Calculated properties

## FeVO3 [R-3, No. 148], transition: Curie
r2SCAN+U fit to orders, Monte Carlo results
Curie point from a fit to magnetic orderings: 550 K
lab value: FeVO3 (phase not stated): Curie temperature = 445 K (approximate; small spontaneous net moment vanishes, vibrating coil magnetometer)

## Fe3O4 [I41/amd, No. 141], transition: Curie
r2SCAN+U fit to orders, Monte Carlo results
Curie point from a fit to magnetic orderings: 313 K
lab value: Fe3O4 (Fd-3m): Curie temperature = 858 K (bulk)

## FeCrO3 [R-3, No. 148], transition: Curie
r2SCAN+rVV10 fit to orders, Monte Carlo results
Curie point from a fit to magnetic orderings: 590 K

## Pb2Mn7O9 [Imm2, No. 44], transition: Curie
r2SCAN+U fit to orders, Monte Carlo results
Curie point from a fit to magnetic orderings: 193 K

## SrAg2MnV2O8 [C2/c, No. 15]
r2SCAN+U fit to orders, Monte Carlo results
Curie point from a fit to magnetic orderings: 5 K

## PrMnO3 [Pnma, No. 62]
r2SCAN+U fit to orders, Monte Carlo results
Curie point from a fit to magnetic orderings: 431 K
lab value: Curie temperature = 80 K (perovskite, off-stoichiometric, about 23% of Mn as Mn4+)

## NiMn2Cl6 [P-1, No. 2], transition: Curie
r2SCAN+U+rVV10 fit to orders, Monte Carlo results
Curie point from a fit to magnetic orderings: 62 K

## NiMnF6 [R-3, No. 148], transition: Curie
r2SCAN fit to orders, Monte Carlo results
Curie point from a fit to magnetic orderings: 27 K
lab value: Curie temperature = 39 K (ordered VF3 type)